Computed values

According to PBEsol on r2SCAN+rVV10 geometries, a free-standing (10-10) film of 6 cation layers cut from wurtzite (P63mc) ZnO (2×1 cell, bare, doped with 1 Ga for Zn and 1 N for O per 34 Å² cell, dopants in the second cation layer) (remark: the same calculation in r2SCAN+rVV10 missed its lab check) has an energy change on moving Ga from the film's middle to the site, negative if favorable of -0.099 eV per Ga.

At the one-shot HSE06 on r2SCAN+rVV10 orbitals and geometries level, a vacuum-separated ZrO2 (001) slab containing 6 cation layers and constructed from the monoclinic structure (space group P21/c) (Ga-doped on Zr sites in a 2×1 cell, 2 Ga and 1 O vacancy per 54 Å² cell, bare, dopants in the outermost cation layer) (remark: the same calculation in r2SCAN+rVV10 missed its lab check; the doped film is only metastable with the dopants in the middle) shows an energy change on moving Ga from the film's middle to the site, negative if favorable of -0.921 eV per Ga.